Relaxed structures from a DFT study of Y at the Σ5 (001) twist grain boundary in bcc Mo

They can include metastable forms and reference structures, such as a clean host or a free molecule. Learned potentials proposed many of the starting structures, and made any amorphous part.

A periodic cell (Mo163Y), relaxed in r2SCAN with the first 32 atoms held:
164
Lattice="9.9636 0 0 0 9.9636 0 -1.9842 1.9842 26.1971" pbc="T T T"
Mo 8.542 0.077 0
Mo 5.398 1.915 0
Mo 3.56 5.059 0
Mo 0.416 6.897 0
Mo 2.547 2.244 0.391
Mo 6.412 4.729 0.389
Mo 7.529 7.226 0.391
Mo 1.431 9.711 0.389
Mo 3.637 0.346 1.726
Mo 0.344 1.646 1.73
Mo 8.619 5.328 1.726
Mo 5.326 6.629 1.73
Mo 7.367 2.426 1.924
Mo 4.48 3.487 1.946
Mo 1.596 4.55 1.923
Mo 2.384 7.408 1.924
Mo 9.462 8.469 1.946
Mo 6.578 9.532 1.923
Mo 4.986 2.981 24.251
Mo 1.066 5.079 24.274
Mo 3.925 5.868 24.273
Mo 0.004 7.963 24.251
Mo 6.049 10.062 24.274
Mo -1.057 10.85 24.273
Mo 1.845 2.138 24.471
Mo -1.837 3.827 24.467
Mo 6.827 7.12 24.471
Mo 3.145 8.81 24.467
Mo 6.228 4.914 25.808
Mo -1.239 6.03 25.807
Mo 1.246 9.896 25.808
Mo 3.743 11.012 25.807
Mo 8.486 0.498 3.41
Mo 5.454 1.5 3.407
Mo 2.482 2.456 3.393
Mo 9.462 3.489 3.403
Mo 6.477 4.525 3.39
Mo 3.504 5.479 3.415
Mo 0.472 6.48 3.407
Mo 7.463 7.436 3.396
Mo 4.479 8.469 3.402
Mo 1.495 9.506 3.388
Mo 3.484 0.494 4.931
Mo 0.488 1.511 4.929
Mo 8.464 5.474 4.936
Mo 5.471 6.491 4.935
Mo 7.462 2.498 4.972
Mo 4.48 3.492 4.991
Mo 1.494 4.489 4.983
Mo 2.483 7.476 4.977
Mo 9.46 8.471 4.986
Mo 6.474 9.469 4.981
Mo 8.463 0.5 6.534
Mo 5.469 1.502 6.537
Mo 2.484 2.498 6.532
Mo 9.458 3.494 6.531
Mo 6.464 4.494 6.526
Mo 0.488 6.482 6.54
Mo 7.465 7.476 6.537
Mo 4.478 8.472 6.531
Mo 1.484 9.475 6.521
Mo 3.482 5.484 6.551
Mo 0.492 1.501 8.059
Mo 7.469 2.502 8.088
Mo 4.476 3.484 8.137
Mo 1.486 4.503 8.14
Mo 8.455 5.495 8.088
Mo 5.463 6.482 8.087
Mo 2.482 7.482 8.095
Mo -0.504 8.472 8.115
Mo 6.467 9.479 8.131
Mo 3.471 10.467 8.07
Mo 1.466 9.475 9.65
Mo 5.472 1.502 9.66
Mo 2.495 2.547 9.671
Mo -0.49 3.488 9.66
Mo 6.45 4.499 9.658
Mo 3.467 5.454 9.706
Mo 0.482 6.484 9.675
Mo 7.473 7.521 9.685
Mo 4.495 8.463 9.662
Mo 8.449 10.44 9.659
Mo 0.466 1.574 11.067
Mo 5.485 6.486 11.147
Mo 3.475 10.456 11.081
Mo 7.542 2.586 11.156
Mo 8.355 5.397 11.17
Mo 2.585 7.505 11.16
Mo -0.456 8.346 11.263
Mo 4.661 3.343 11.355
Mo 1.32 4.647 11.364
Mo 6.319 9.606 11.353
Mo 2.434 2.747 12.7
Mo 3.568 5.201 12.707
Mo 7.405 7.714 12.722
Mo 8.411 10.25 12.682
Mo 4.516 8.056 13.047
Mo 6.398 4.916 13.112
Y 1.383 9.847 13.098
Mo -0.396 3.011 13.157
Mo 6.71 2.068 13.483
Mo -0.754 5.907 13.471
Mo 1.79 6.908 13.508
Mo 4.241 10.901 13.491
Mo 4.855 3.148 14.844
Mo 1.135 4.825 14.846
Mo 6.139 9.795 14.832
Mo -0.115 8.004 14.933
Mo 7.985 3.985 15.048
Mo 4.081 6.04 15.04
Mo 6.901 6.857 15.027
Mo -0.959 11.048 15.035
Mo 1.994 1.975 15.114
Mo 3.072 8.93 15.128
Mo 6.956 1.969 16.493
Mo -0.001 2.995 16.533
Mo 3.001 3.971 16.529
Mo 5.997 4.952 16.536
Mo -0.944 5.973 16.512
Mo 1.976 6.951 16.537
Mo 4.987 7.975 16.534
Mo 7.982 8.947 16.516
Mo 1.011 9.93 16.545
Mo 4.045 10.959 16.527
Mo 2.001 1.972 18.128
Mo 4.984 2.976 18.058
Mo 7.98 3.965 18.11
Mo 1.016 4.968 18.067
Mo 4.003 5.97 18.109
Mo 6.995 6.956 18.109
Mo 0.008 7.961 18.08
Mo 2.999 8.958 18.138
Mo 6.003 9.951 18.058
Mo -0.982 10.946 18.101
Mo 6.984 1.983 19.645
Mo 0.008 2.979 19.665
Mo 3 3.971 19.657
Mo 5.993 4.965 19.671
Mo -0.988 5.966 19.66
Mo 1.999 6.963 19.661
Mo 4.994 7.959 19.665
Mo 7.981 8.953 19.656
Mo 1.01 9.949 19.676
Mo 3.998 10.949 19.665
Mo 4.992 2.98 21.204
Mo 1.004 4.976 21.215
Mo 3.996 5.963 21.224
Mo 0.008 7.96 21.21
Mo 5.989 9.959 21.212
Mo -0.989 10.947 21.22
Mo 1.993 1.985 21.266
Mo 7.99 3.972 21.262
Mo 6.974 6.966 21.26
Mo 3.011 8.953 21.269
Mo 6.979 2.005 22.782
Mo 0.005 2.98 22.796
Mo 2.999 3.955 22.79
Mo 6.023 4.978 22.806
Mo -1.029 5.963 22.802
Mo 1.997 6.987 22.788
Mo 4.989 7.964 22.795
Mo 7.98 8.937 22.79
Mo 1.041 9.96 22.809
Mo 3.956 10.947 22.804

A periodic cell (Mo163Y), relaxed in r2SCAN with the first 32 atoms held:
164
Lattice="9.9636 0 0 0 9.9636 0 -1.9842 1.9842 26.1971" pbc="T T T"
Mo 8.542 0.077 0
Mo 5.398 1.915 0
Mo 3.56 5.059 0
Mo 0.416 6.897 0
Mo 2.547 2.244 0.391
Mo 6.412 4.729 0.389
Mo 7.529 7.226 0.391
Mo 1.431 9.711 0.389
Mo 3.637 0.346 1.726
Mo 0.344 1.646 1.73
Mo 8.619 5.328 1.726
Mo 5.326 6.629 1.73
Mo 7.367 2.426 1.924
Mo 4.48 3.487 1.946
Mo 1.596 4.55 1.923
Mo 2.384 7.408 1.924
Mo 9.462 8.469 1.946
Mo 6.578 9.532 1.923
Mo 4.986 2.981 24.251
Mo 1.066 5.079 24.274
Mo 3.925 5.868 24.273
Mo 0.004 7.963 24.251
Mo 6.049 10.062 24.274
Mo -1.057 10.85 24.273
Mo 1.845 2.138 24.471
Mo -1.837 3.827 24.467
Mo 6.827 7.12 24.471
Mo 3.145 8.81 24.467
Mo 6.228 4.914 25.808
Mo -1.239 6.03 25.807
Mo 1.246 9.896 25.808
Mo 3.743 11.012 25.807
Mo 8.49 0.494 3.413
Mo 5.458 1.495 3.407
Mo 2.486 2.45 3.396
Mo 9.465 3.484 3.402
Mo 6.481 4.518 3.391
Mo 3.507 5.474 3.411
Mo 0.476 6.477 3.407
Mo 7.468 7.431 3.391
Mo 4.483 8.467 3.401
Mo 1.5 9.503 3.389
Mo 3.49 0.484 4.937
Mo 0.498 1.501 4.934
Mo 8.475 5.463 4.933
Mo 5.481 6.48 4.929
Mo 7.473 2.485 4.976
Mo 4.488 3.48 4.991
Mo 1.502 4.477 4.983
Mo 2.489 7.465 4.971
Mo 9.472 8.464 4.989
Mo 6.485 9.461 4.978
Mo 5.482 1.488 6.54
Mo 2.497 2.482 6.544
Mo -0.488 3.479 6.53
Mo 6.482 4.478 6.527
Mo 3.494 5.467 6.541
Mo 0.501 6.469 6.538
Mo 7.479 7.466 6.526
Mo 4.492 8.461 6.526
Mo 1.498 9.464 6.526
Mo 8.477 10.454 6.544
Mo 0.51 1.489 8.086
Mo 7.484 2.473 8.094
Mo 4.492 3.464 8.142
Mo 1.503 4.483 8.136
Mo 8.47 5.467 8.081
Mo 5.481 6.47 8.06
Mo 2.504 7.467 8.077
Mo -0.489 8.452 8.133
Mo 6.482 9.458 8.113
Mo 3.494 10.451 8.089
Mo 5.497 1.486 9.675
Mo 2.511 2.513 9.703
Mo -0.47 3.469 9.663
Mo 6.469 4.481 9.655
Mo 3.483 5.42 9.677
Mo 0.506 6.468 9.66
Mo 7.492 7.491 9.655
Mo 4.514 8.458 9.655
Mo 1.485 9.47 9.657
Mo 8.468 10.41 9.688
Mo 0.496 1.482 11.147
Mo 5.515 6.395 11.067
Mo 2.503 7.476 11.079
Mo 7.587 2.569 11.168
Mo 8.4 5.38 11.158
Mo 3.394 10.426 11.163
Mo -0.341 8.325 11.348
Mo 6.437 9.584 11.266
Mo 4.661 3.32 11.362
Mo 1.319 4.625 11.358
Mo 2.413 2.766 12.706
Mo 3.547 5.219 12.705
Mo 7.535 7.678 12.679
Mo 8.54 10.217 12.724
Mo 1.467 9.875 13.048
Mo -0.417 3.052 13.107
Y 4.599 8.081 13.097
Mo 6.38 4.955 13.161
Mo 4.196 1.056 13.511
Mo 6.738 2.059 13.468
Mo -0.724 5.899 13.487
Mo 1.743 7.028 13.487
Mo 1.133 4.813 14.839
Mo -0.154 8.134 14.836
Mo 4.849 3.137 14.851
Mo 6.101 9.923 14.929
Mo 1.903 1.922 15.038
Mo 7.964 3.98 15.048
Mo 6.945 6.879 15.035
Mo -0.916 11.069 15.026
Mo 3.992 5.988 15.114
Mo 2.913 8.998 15.129
Mo 6.929 1.989 16.508
Mo -0.013 3.013 16.531
Mo 2.984 3.991 16.529
Mo 5.986 4.968 16.537
Mo -0.971 5.994 16.497
Mo 1.939 6.968 16.521
Mo 4.975 7.997 16.54
Mo 7.967 8.98 16.517
Mo 0.998 9.953 16.539
Mo 4.008 10.975 16.541
Mo 1.984 1.991 18.116
Mo 4.969 2.995 18.063
Mo 7.969 3.995 18.111
Mo 1 4.987 18.062
Mo 3.985 5.988 18.119
Mo 6.968 6.978 18.109
Mo -0.019 7.976 18.054
Mo 2.986 8.966 18.138
Mo 5.975 9.966 18.083
Mo -1.009 10.968 18.102
Mo 6.971 1.997 19.652
Mo -0.004 2.995 19.666
Mo 2.986 3.985 19.657
Mo 5.981 4.981 19.671
Mo -1.002 5.98 19.654
Mo 1.984 6.978 19.655
Mo 4.978 7.975 19.671
Mo 7.97 8.966 19.656
Mo 0.996 9.965 19.67
Mo 3.984 10.964 19.67
Mo 4.982 2.99 21.207
Mo 0.994 4.985 21.213
Mo 3.982 5.972 21.225
Mo -0.002 7.971 21.204
Mo 5.978 9.969 21.218
Mo -0.998 10.955 21.22
Mo 1.981 1.994 21.264
Mo 7.982 3.982 21.263
Mo 6.965 6.974 21.259
Mo 2.998 8.964 21.269
Mo 6.975 2.01 22.784
Mo 0.002 2.985 22.796
Mo 2.994 3.96 22.79
Mo 6.019 4.983 22.807
Mo -1.032 5.969 22.801
Mo 1.991 6.991 22.786
Mo 4.984 7.967 22.798
Mo 7.976 8.941 22.79
Mo 1.036 9.964 22.806
Mo 3.948 10.951 22.806

A periodic cell (Mo163Y), relaxed in r2SCAN with the first 32 atoms held:
164
Lattice="9.9636 0 0 0 9.9636 0 -1.9842 1.9842 26.1971" pbc="T T T"
Mo 8.542 0.077 0
Mo 5.398 1.915 0
Mo 3.56 5.059 0
Mo 0.416 6.897 0
Mo 2.547 2.244 0.391
Mo 6.412 4.729 0.389
Mo 7.529 7.226 0.391
Mo 1.431 9.711 0.389
Mo 3.637 0.346 1.726
Mo 0.344 1.646 1.73
Mo 8.619 5.328 1.726
Mo 5.326 6.629 1.73
Mo 7.367 2.426 1.924
Mo 4.48 3.487 1.946
Mo 1.596 4.55 1.923
Mo 2.384 7.408 1.924
Mo 9.462 8.469 1.946
Mo 6.578 9.532 1.923
Mo 4.986 2.981 24.251
Mo 1.066 5.079 24.274
Mo 3.925 5.868 24.273
Mo 0.004 7.963 24.251
Mo 6.049 10.062 24.274
Mo -1.057 10.85 24.273
Mo 1.845 2.138 24.471
Mo -1.837 3.827 24.467
Mo 6.827 7.12 24.471
Mo 3.145 8.81 24.467
Mo 6.228 4.914 25.808
Mo -1.239 6.03 25.807
Mo 1.246 9.896 25.808
Mo 3.743 11.012 25.807
Mo 8.491 0.491 3.41
Mo 5.458 1.493 3.399
Mo 2.482 2.447 3.386
Mo 9.466 3.484 3.4
Mo 6.485 4.52 3.384
Mo 3.507 5.476 3.407
Mo 0.476 6.476 3.404
Mo 7.47 7.431 3.389
Mo 4.483 8.466 3.399
Mo 1.497 9.5 3.388
Mo 3.488 0.481 4.933
Mo 0.496 1.498 4.941
Mo 8.47 5.468 4.946
Mo 5.477 6.484 4.932
Mo 7.472 2.486 4.973
Mo 4.485 3.481 4.984
Mo 1.498 4.476 4.984
Mo 2.485 7.464 4.978
Mo 9.468 8.462 4.994
Mo 6.486 9.459 4.989
Mo 5.478 1.487 6.502
Mo 2.493 2.485 6.517
Mo -0.492 3.477 6.532
Mo 6.476 4.476 6.502
Mo 3.498 5.47 6.531
Mo 0.503 6.469 6.538
Mo 7.475 7.459 6.538
Mo 4.488 8.461 6.529
Mo 1.492 9.461 6.526
Mo 8.472 10.445 6.547
Mo 0.511 1.482 8.089
Mo 7.497 2.481 8.083
Mo 4.481 3.478 8.125
Mo 1.486 4.481 8.133
Mo 8.454 5.47 8.106
Mo 5.482 6.482 8.075
Mo 2.5 7.449 8.099
Mo 3.475 10.445 8.081
Mo -0.498 8.443 8.151
Mo 6.477 9.47 8.151
Mo 5.522 1.433 9.549
Mo 2.469 2.487 9.644
Mo 6.504 4.5 9.582
Mo -0.458 3.474 9.665
Mo 3.475 5.457 9.666
Mo 0.489 6.456 9.67
Mo 7.487 7.511 9.713
Mo 4.506 8.456 9.662
Mo 1.478 9.434 9.655
Mo 8.487 10.397 9.711
Mo 0.505 1.458 11.132
Mo 5.457 6.491 11.134
Mo 7.682 2.531 11.176
Mo 8.301 5.355 11.204
Mo 2.587 7.557 11.156
Mo 3.351 10.361 11.197
Mo 1.329 4.637 11.34
Mo -0.314 8.254 11.38
Mo 6.225 9.729 11.421
Y 4.781 3.22 11.508
Mo 7.361 7.779 12.668
Mo 8.559 10.157 12.689
Mo 2.315 2.737 12.759
Mo 3.432 5.302 12.771
Mo 4.584 8.012 13.141
Mo 1.394 9.888 13.124
Mo -0.298 3.02 13.197
Mo 6.229 5.122 13.34
Mo 6.86 2.015 13.529
Mo -0.796 5.938 13.463
Mo 1.739 7.052 13.477
Mo 4.181 10.852 13.542
Mo 4.9 3.091 14.88
Mo 1.097 4.88 14.862
Mo -0.162 8.104 14.859
Mo 6.122 9.836 14.854
Mo 7.966 4.007 15.026
Mo 6.915 6.909 15.042
Mo -0.93 11.044 15.04
Mo 1.931 1.902 15.063
Mo 4.021 6.081 15.06
Mo 2.986 8.973 15.063
Mo 6.945 2 16.535
Mo -0.014 3.018 16.527
Mo 2.99 3.99 16.501
Mo -0.969 5.983 16.517
Mo 1.948 6.979 16.513
Mo 4.973 7.998 16.535
Mo 7.97 8.978 16.53
Mo 0.996 9.946 16.53
Mo 4.023 10.968 16.542
Mo 5.983 4.967 16.556
Mo 1.991 1.994 18.11
Mo 4.969 2.994 18.07
Mo 7.97 3.987 18.11
Mo 1.003 4.984 18.067
Mo 3.986 5.982 18.104
Mo 6.974 6.973 18.112
Mo -0.011 7.975 18.066
Mo 2.985 8.968 18.12
Mo 5.985 9.968 18.07
Mo -0.997 10.964 18.104
Mo 6.974 1.996 19.658
Mo 0.001 2.992 19.664
Mo 2.989 3.982 19.651
Mo 5.983 4.979 19.676
Mo -0.996 5.978 19.662
Mo 1.988 6.975 19.654
Mo 4.981 7.971 19.667
Mo 7.972 8.964 19.663
Mo 1.002 9.962 19.669
Mo 3.988 10.96 19.669
Mo 4.983 2.988 21.207
Mo 0.999 4.984 21.213
Mo 3.985 5.973 21.22
Mo 0.002 7.969 21.206
Mo 5.98 9.967 21.215
Mo -0.995 10.953 21.22
Mo 1.984 1.992 21.259
Mo 7.985 3.98 21.262
Mo 6.967 6.973 21.261
Mo 3.001 8.963 21.263
Mo 6.976 2.009 22.787
Mo 0.004 2.985 22.796
Mo 2.996 3.959 22.79
Mo 6.021 4.982 22.808
Mo -1.031 5.968 22.803
Mo 1.993 6.99 22.788
Mo 4.985 7.965 22.798
Mo 7.976 8.941 22.793
Mo 1.038 9.964 22.807
Mo 3.951 10.949 22.805

A periodic cell (Mo163Y), relaxed in r2SCAN with the first 32 atoms held:
164
Lattice="9.9636 0 0 0 9.9636 0 -1.9842 1.9842 26.1971" pbc="T T T"
Mo 8.542 0.077 0
Mo 5.398 1.915 0
Mo 3.56 5.059 0
Mo 0.416 6.897 0
Mo 2.547 2.244 0.391
Mo 6.412 4.729 0.389
Mo 7.529 7.226 0.391
Mo 1.431 9.711 0.389
Mo 3.637 0.346 1.726
Mo 0.344 1.646 1.73
Mo 8.619 5.328 1.726
Mo 5.326 6.629 1.73
Mo 7.367 2.426 1.924
Mo 4.48 3.487 1.946
Mo 1.596 4.55 1.923
Mo 2.384 7.408 1.924
Mo 9.462 8.469 1.946
Mo 6.578 9.532 1.923
Mo 4.986 2.981 24.251
Mo 1.066 5.079 24.274
Mo 3.925 5.868 24.273
Mo 0.004 7.963 24.251
Mo 6.049 10.062 24.274
Mo -1.057 10.85 24.273
Mo 1.845 2.138 24.471
Mo -1.837 3.827 24.467
Mo 6.827 7.12 24.471
Mo 3.145 8.81 24.467
Mo 6.228 4.914 25.808
Mo -1.239 6.03 25.807
Mo 1.246 9.896 25.808
Mo 3.743 11.012 25.807
Mo 8.488 0.5 3.405
Mo 5.452 1.5 3.398
Mo 2.48 2.458 3.391
Mo 9.464 3.49 3.399
Mo 6.478 4.524 3.388
Mo 3.504 5.48 3.409
Mo 0.474 6.48 3.404
Mo 7.466 7.434 3.388
Mo 4.478 8.469 3.395
Mo 1.495 9.507 3.387
Mo 3.482 0.491 4.932
Mo 0.491 1.51 4.94
Mo 8.47 5.476 4.939
Mo 5.476 6.487 4.933
Mo 7.467 2.496 4.973
Mo 4.478 3.489 4.996
Mo 1.497 4.487 4.987
Mo 2.486 7.472 4.984
Mo 9.466 8.473 4.99
Mo 6.478 9.467 4.976
Mo 8.467 0.498 6.524
Mo 5.471 1.499 6.503
Mo 2.489 2.502 6.538
Mo 9.465 3.492 6.53
Mo 6.469 4.491 6.525
Mo 3.485 5.487 6.546
Mo 0.486 6.482 6.537
Mo 7.463 7.477 6.523
Mo 4.483 8.476 6.507
Mo 1.486 9.476 6.527
Mo 0.481 1.505 8.088
Mo 7.483 2.505 8.088
Mo 1.494 4.504 8.148
Mo 8.457 5.501 8.092
Mo 5.472 6.469 8.076
Mo 2.502 7.48 8.113
Mo -0.491 8.466 8.134
Mo 6.478 9.47 8.124
Mo 3.459 10.469 8.076
Mo 4.483 3.477 8.153
Mo 5.436 1.554 9.552
Mo 4.456 8.449 9.589
Mo 8.492 10.462 9.645
Mo 2.473 2.55 9.706
Mo -0.482 3.515 9.66
Mo 6.454 4.494 9.657
Mo 3.472 5.437 9.716
Mo 0.505 6.495 9.67
Mo 7.484 7.49 9.662
Mo 1.455 9.475 9.659
Mo 0.493 1.528 11.133
Mo 5.504 6.458 11.135
Mo 7.608 2.586 11.196
Mo 8.371 5.391 11.158
Mo 2.652 7.588 11.199
Mo 3.277 10.412 11.181
Mo -0.337 8.314 11.336
Mo 4.732 3.22 11.417
Mo 1.311 4.693 11.38
Y 6.184 9.73 11.507
Mo 2.402 2.789 12.688
Mo 3.598 5.17 12.669
Mo 7.528 7.644 12.773
Mo 8.65 10.212 12.761
Mo -0.396 3.065 13.117
Mo 6.38 4.933 13.143
Mo 1.308 9.921 13.195
Mo 4.73 7.829 13.331
Mo 6.786 2.096 13.541
Mo -0.732 5.899 13.478
Mo 1.798 7.013 13.462
Mo 4.11 10.934 13.531
Mo 4.845 3.11 14.858
Mo 1.166 4.838 14.854
Mo -0.095 8.066 14.866
Mo 6.068 9.852 14.877
Mo 1.933 1.899 15.038
Mo 4.052 6.037 15.04
Mo 3.003 8.942 15.028
Mo 7.982 3.975 15.063
Mo 6.945 6.862 15.059
Mo -0.927 11.041 15.063
Mo 6.945 1.977 16.538
Mo 0.008 2.999 16.523
Mo 2.997 3.966 16.529
Mo 5.994 4.947 16.541
Mo -0.944 5.966 16.517
Mo 1.971 6.961 16.512
Mo 7.977 8.953 16.502
Mo 1.017 9.927 16.531
Mo 4.021 10.945 16.541
Mo 4.984 7.978 16.55
Mo 2.002 1.977 18.111
Mo 4.981 2.978 18.066
Mo 7.982 3.972 18.119
Mo 1.013 4.969 18.068
Mo 3.995 5.968 18.104
Mo 6.983 6.96 18.111
Mo -0.001 7.96 18.064
Mo 2.998 8.953 18.111
Mo 5.997 9.951 18.073
Mo -0.985 10.947 18.102
Mo 6.977 1.983 19.66
Mo 0.005 2.98 19.663
Mo 2.996 3.972 19.662
Mo 5.989 4.97 19.672
Mo -0.987 5.969 19.662
Mo 1.997 6.966 19.653
Mo 4.988 7.962 19.67
Mo 7.979 8.954 19.651
Mo 1.007 9.949 19.67
Mo 3.99 10.949 19.668
Mo 4.989 2.981 21.206
Mo 1.003 4.978 21.213
Mo 3.991 5.965 21.221
Mo 0.006 7.962 21.205
Mo 5.986 9.959 21.215
Mo -0.989 10.947 21.219
Mo 1.99 1.985 21.261
Mo 7.989 3.973 21.262
Mo 6.973 6.966 21.26
Mo 3.005 8.955 21.262
Mo 6.977 2.006 22.788
Mo 0.005 2.981 22.796
Mo 2.997 3.955 22.793
Mo 6.023 4.979 22.808
Mo -1.028 5.965 22.805
Mo 1.995 6.986 22.785
Mo 4.987 7.963 22.797
Mo 7.979 8.938 22.789
Mo 1.04 9.96 22.808
Mo 3.952 10.946 22.804

A periodic cell (Mo163Y), relaxed in r2SCAN with the first 32 atoms held:
164
Lattice="9.9636 0 0 0 9.9636 0 -1.9842 1.9842 26.1971" pbc="T T T"
Mo 8.542 0.077 0
Mo 5.398 1.915 0
Mo 3.56 5.059 0
Mo 0.416 6.897 0
Mo 2.547 2.244 0.391
Mo 6.412 4.729 0.389
Mo 7.529 7.226 0.391
Mo 1.431 9.711 0.389
Mo 3.637 0.346 1.726
Mo 0.344 1.646 1.73
Mo 8.619 5.328 1.726
Mo 5.326 6.629 1.73
Mo 7.367 2.426 1.924
Mo 4.48 3.487 1.946
Mo 1.596 4.55 1.923
Mo 2.384 7.408 1.924
Mo 9.462 8.469 1.946
Mo 6.578 9.532 1.923
Mo 4.986 2.981 24.251
Mo 1.066 5.079 24.274
Mo 3.925 5.868 24.273
Mo 0.004 7.963 24.251
Mo 6.049 10.062 24.274
Mo -1.057 10.85 24.273
Mo 1.845 2.138 24.471
Mo -1.837 3.827 24.467
Mo 6.827 7.12 24.471
Mo 3.145 8.81 24.467
Mo 6.228 4.914 25.808
Mo -1.239 6.03 25.807
Mo 1.246 9.896 25.808
Mo 3.743 11.012 25.807
Mo 8.485 0.483 3.412
Mo 5.455 1.485 3.404
Mo 2.482 2.439 3.388
Mo 9.461 3.475 3.398
Mo 6.478 4.507 3.389
Mo 3.506 5.465 3.407
Mo 0.47 6.467 3.399
Mo 7.46 7.421 3.386
Mo 4.48 8.458 3.395
Mo 1.497 9.492 3.382
Mo 3.483 0.468 4.942
Mo 0.489 1.483 4.931
Mo 8.466 5.447 4.93
Mo 5.476 6.464 4.938
Mo 7.463 2.467 4.984
Mo 4.48 3.461 4.987
Mo 1.494 4.456 4.984
Mo 2.485 7.447 4.963
Mo 9.461 8.445 4.994
Mo 6.477 9.443 4.983
Mo 5.465 1.459 6.537
Mo 2.484 2.452 6.527
Mo 9.465 3.454 6.527
Mo 6.47 4.445 6.525
Mo 3.485 5.433 6.534
Mo 0.488 6.449 6.519
Mo 7.461 7.443 6.532
Mo 4.477 8.437 6.51
Mo 1.485 9.442 6.495
Mo 8.462 10.43 6.549
Mo 2.487 7.415 8.049
Mo 0.479 1.462 8.074
Mo 7.458 2.445 8.102
Mo 4.484 3.432 8.137
Mo 1.487 4.43 8.131
Mo 8.454 5.444 8.079
Mo 5.473 6.445 8.077
Mo -0.499 8.426 8.139
Mo 6.476 9.435 8.139
Mo 3.474 10.419 8.119
Mo 0.476 6.407 9.625
Mo 4.525 8.372 9.604
Mo 1.426 9.387 9.552
Mo 5.47 1.455 9.664
Mo 2.473 2.478 9.684
Mo -0.505 3.444 9.653
Mo 6.457 4.458 9.662
Mo 3.494 5.357 9.659
Mo 7.494 7.482 9.701
Mo 8.437 10.38 9.714
Mo 2.581 7.276 11.032
Mo 0.475 1.495 11.138
Mo 5.505 6.424 11.138
Mo 7.556 2.554 11.158
Mo 8.393 5.396 11.161
Mo 4.593 3.291 11.359
Mo 1.314 4.62 11.362
Mo -0.16 8.297 11.438
Mo 6.299 9.586 11.363
Y 3.24 10.066 11.506
Mo 7.506 7.709 12.644
Mo 2.373 2.807 12.741
Mo 3.592 5.23 12.73
Mo 8.457 10.204 12.654
Mo -0.485 3.086 13.083
Mo 6.478 4.91 13.059
Mo 4.852 7.891 13.311
Mo 1.835 7.198 13.431
Mo 6.741 2.094 13.492
Mo -0.692 5.935 13.476
Mo 0.998 10.196 13.498
Mo 4.24 1.096 13.657
Mo 1.173 4.916 14.832
Mo 6.122 9.835 14.844
Mo 4.854 3.22 14.859
Mo -0.11 8.124 14.859
Mo 4.052 6.113 15.044
Mo 6.967 6.912 15.031
Mo 3.003 9.042 14.981
Mo 1.926 2.012 15.116
Mo 7.988 4.029 15.059
Mo -0.982 11.076 15.068
Mo 6.942 2.024 16.519
Mo -0.013 3.05 16.544
Mo 2.995 4.039 16.543
Mo 6.002 5.01 16.536
Mo -0.938 6.019 16.513
Mo 1.973 7.031 16.489
Mo 4.994 8.024 16.539
Mo 7.986 8.991 16.527
Mo 4.028 10.999 16.549
Mo 1.009 9.99 16.583
Mo 1.998 2.019 18.136
Mo 4.982 3.023 18.063
Mo 7.981 4.014 18.122
Mo 1.013 5.023 18.067
Mo 3.994 6.017 18.103
Mo 6.983 6.994 18.106
Mo 0 8.002 18.067
Mo 2.997 8.995 18.099
Mo 5.996 9.986 18.067
Mo -0.99 10.99 18.116
Mo 6.976 2.015 19.661
Mo 0.006 3.014 19.669
Mo 2.999 4.007 19.666
Mo 5.992 5.003 19.671
Mo -0.986 6.001 19.666
Mo 1.999 7.001 19.65
Mo 4.99 7.995 19.669
Mo 7.98 8.983 19.659
Mo 1.009 9.982 19.687
Mo 3.993 10.98 19.669
Mo 4.991 3.005 21.207
Mo 1.003 5 21.214
Mo 3.991 5.988 21.22
Mo 0.006 7.983 21.209
Mo 5.986 9.981 21.215
Mo -0.991 10.968 21.226
Mo 1.991 2.006 21.267
Mo 7.989 3.994 21.266
Mo 6.971 6.987 21.257
Mo 3.008 8.975 21.261
Mo 6.978 2.017 22.791
Mo 0.006 2.994 22.799
Mo 2.999 3.967 22.794
Mo 6.023 4.992 22.808
Mo -1.029 5.977 22.806
Mo 1.997 6.997 22.787
Mo 4.988 7.975 22.798
Mo 7.98 8.947 22.792
Mo 1.042 9.972 22.812
Mo 3.954 10.958 22.804
